| crystal | system | theory | remark | result |
|---|---|---|---|---|
| short-circuited metal-insulator-metal stack (metal: V(110), insulator: wurtzite GaN(0001)) | 8 cation layers, body-centred cubic V strained to fit the film, single domain | r²SCAN+rVV10 | not checked against measurements; an interface reacted | εzz at the film center (relative to bulk at the same in-plane lattice) 0.1 % |
| a shorted capacitor of wurtzite Zn0.67Mg0.33O (0001) between Ru(0001) electrodes | 8 cation planes thick, ordered alloy with zigzag chains of the rarer cation, hcp Ru strained to fit the film, abrupt single-domain model | r²SCAN+rVV10 | not checked against measurements | εzz at the film center (relative to bulk at the same in-plane lattice) 0.4 %; average out-of-plane polar displacement of cations relative to anions in the bulk 0.61 Å |